Calculated properties

r2SCAN+rVV10//rev-vdW-DF2 predicts that CCHCC(O)CH2CH2CC adsorbed on Ir(100) (remark: the same calculation in rev-vdW-DF2 missed its lab check) has a formation energy referenced to gas-phase CH₄, H₂O and H₂ of 8.18 eV. optB88-vdW//rev-vdW-DF2 gives Al(CH₃)₂ on PF₃-covered, Al-terminated RuAl(100) (PF₃ coverage 1.9 nm⁻²) (slab cell with a surface area of 1.07 nm²) (remark: the same calculation in rev-vdW-DF2 missed its lab check on clean surfaces) a formation energy (reference species: Al(s), CH₄(g), H₂(g)) of 0.18 eV and a change in adsorption energy relative to the clean surface (positive = weaker binding) of -0.51 eV. optB88-vdW//rev-vdW-DF2 gives CH₂CH₂I on Rh(111) with 9.9 preadsorbed CO per nm² (slab cell with a surface area of 1.01 nm²) (remark: the same calculation in rev-vdW-DF2 missed its lab check on clean surfaces) a formation energy referenced to gas-phase CH₄, HI and H₂ of 1.50 eV. optB88-vdW//rev-vdW-DF2 gives CH₂CC adsorbed on the Co/Si termination of CoSi₂(110) (remark: the same calculation in rev-vdW-DF2 missed its lab check) an E_f (vs. CH₄(g), H₂(g)) of 4.04 eV. rev-vdW-DF2 predicts that SiH₂Cl on nickel-terminated δ-Ni₂Si(100) (axes b < a < c) with a pre-existing CH₂CHCH₂ coverage of 2.9 per nm² (slab cell with a surface area of 1.05 nm²) (remark: this method missed its lab check on clean surfaces; the layer rearranges into a higher form than its reference, and a lower one may exist) has a formation energy referenced to gas-phase SiH₄, HCl and H₂ of -2.02 eV and a change in adsorption energy relative to the clean surface (positive = weaker binding) of 0.68 eV. DFT (r2SCAN) gives Ge on Si's site near the interface of Si4O5N2 on Si(001) (1.4 Å into the amorphous Si4O5N2 from interface 2, at a site bonded to 1 N + 3 O, Fermi level at the VBM of Si, against Ge and Si) (remark: one site in one model; not checked against measurements) a formation energy of the defect with charge q = 0 of 3.40 eV. rev-vdW-DF2 gives BH₂ on B-precovered Ru(10-15) (11.8 B/nm²) (slab cell with a surface area of 1.35 nm²) (remark: this method missed its lab check on clean surfaces) an E_f (vs. BH₃(g), H₂(g)) of -2.31 eV and a change in adsorption energy relative to the clean surface (positive = weaker binding) of 0.40 eV. DFT (r2SCAN) gives an O vacancy near the interface of nitrided SiO2 on the polar faces of 4H-SiC (2.0 Å into the amorphous SiO2 from interface 1, the Si face, (0001), of 4H-SiC against nitrided SiO2, at a site bonded to 2 Si, Fermi level at the VBM of 4H-SiC, against O2 molecules) (remark: one site in one model; the carrier is trapped on other atoms nearby; its rebonding leaves an atom further out short of a bond; not checked against measurements) a formation energy of the defect with charge q = +1 of 3.95 eV. optB88-vdW//rev-vdW-DF2 gives atomic Si adsorbed on Si-terminated tetragonal WSi2(112) precovered with 12.1 O per nm² (slab cell with a surface area of 1.24 nm²) (remark: the same calculation in rev-vdW-DF2 missed its lab check on clean surfaces; the surface itself rearranges; the layer rearranges into a higher form than its reference, and a lower one may exist; may include a further rebuilding of the surface) an E_f (vs. SiH₄(g), H₂(g)) of 0.54 eV and a change in adsorption energy relative to the clean surface (positive = weaker binding) of 0.53 eV. DFT (r2SCAN) predicts that a Si vacancy near the interface of HfO2/SiO2 on Si(110) (2.8 Å into the Si from interface 1, the upper (110) face of Si against SiO2, at a site bonded to 4 Si, Fermi level at the VBM of Si, against Si) (remark: one site in one model; not checked against measurements) has a formation energy of the defect with charge q = 0 of 2.31 eV, a formation energy of the defect with charge q = -1 of 3.42 eV and a formation energy of the defect with charge q = -2 of 4.37 eV. HISS gives Ga_Si near the a-SiO₂/a-InGaZnO₄ interface (1.9 Å into the amorphous SiO2 from interface 1, at a site bonded to 4 O, Fermi level at the VBM of amorphous InGaZnO4, against α-Ga and Si) (remark: one site in one model; a hybrid's energy for a metal is a doubtful reference; not checked against measurements) a formation energy of the defect with charge q = 0 of 5.75 eV and a formation energy of the defect with charge q = -1 of 7.92 eV. optB88-vdW//rev-vdW-DF2 gives N adatom on N-precovered (5.9 per nm²), Si-terminated NbSi₂(10-12) (slab cell with a surface area of 1.53 nm²) (remark: the same calculation in rev-vdW-DF2 missed its lab check on clean surfaces; the surface itself rearranges; the layer rearranges into a lower form than its reference) an E_f (vs. NH₃(g), H₂(g)) of 0.02 eV and a change in adsorption energy relative to the clean surface (positive = weaker binding) of 0.55 eV. hybrid DFT (HSE06) gives interstitial oxygen near the interface between SiO₂ and Si(111) (2.5 Å into the Si from interface 2, bonded to 2 Si at charge 0, Fermi level at the VBM of Si, against O2 molecules) (remark: one site in one model; not checked against measurements) a formation energy of the defect with charge q = 0 of -2.79 eV. HSE06 (relaxed in HSE06) predicts that oxygen interstitial defect in amorphous In-Ga-Zn oxide of metal composition In:Ga:Zn = 1:1:2 (at a site where it rests at charge 0 as a peroxide ion, with O bonded to Ga at 1.89 Å, Ga at 1.97 Å, and O bonded to Zn at 2.10 Å, In at 2.14 Å, Fermi level at the conduction band minimum, against ½O2) (remark: a learned potential made the glass; not checked against measurements, and a related check on crystals missed; one site in one model; includes a lasting rearrangement of the glass) has a formation energy at charge -2 of -1.51 eV. rev-vdW-DF2 gives atomic H adsorbed on Al/Co-terminated CoAl(110) precovered with 7.7 Cl per nm² (0.91 nm² cell) (remark: this method missed its lab check on clean surfaces) a formation energy relative to H₂(g) of -0.50 eV and a change in adsorption energy relative to the clean surface (positive = weaker binding) of 0.24 eV. rev-vdW-DF2 predicts that Al(N(CH₃)₂)(CH₃) adsorbed on Al-terminated D0₂₃-ZrAl₃(110) (remark: this method missed its lab check) has an energy of formation from Al(s), CH₄(g), NH₃(g) and H₂(g) of 0.48 eV.